Crystal	Space group	System	Method	Remark	Result
wurtzite GaN	P63mc	interstitial Rh, charge 0, spin 1/2, about C1 symmetry, nucleus: Ga with 4 N at 1.91 to 1.95 Å, 4.16 Å from the atom with the most spin	PBEsol on HSE06 geometries	-	⁶⁹Ga quadrupolar coupling constant CQ -4.27 MHz; spin-up minus spin-down electron count in the atom's Voronoi cell 0.010 electrons
beta-Ga2O3	C2/m, No. 12	O self-interstitial paired with Ti incorporated on the Ga sublattice (O_{i}–Ti_{Ga}), charge 0, spin 1/2, on the Ga site with 6 O at a mean 2.00 Å, about C1 symmetry, nucleus: Ga with 4 O at 1.83 to 1.90 Å, 2.38 Å from the atom with the most spin	DD-PBE0 on HSE06 geometries	this charge is never the stable one	⁶⁹Ga quadrupolar coupling constant CQ 25.0 MHz; spin-up minus spin-down electron count in the atom's Voronoi cell -0.005 electrons
InGaZnO4	P2/m, No. 10	Li incorporated on the Zn sublattice paired with a Ga-on-Zn antisite (Li_{Zn}–Ga_{Zn}), Ga and Zn ordered in rows, charge +1, spin 1/2, about C1 symmetry, nucleus: Ga with 5 O at 1.87 to 2.15 Å, part of the defect, 4.14 Å from the atom with the most spin	HSE06	-	⁶⁹Ga quadrupolar coupling constant CQ 9.29 MHz; nuclear quadrupole coupling asymmetry η 0.44; spin-up minus spin-down electron count in the atom's Voronoi cell 0.000 electrons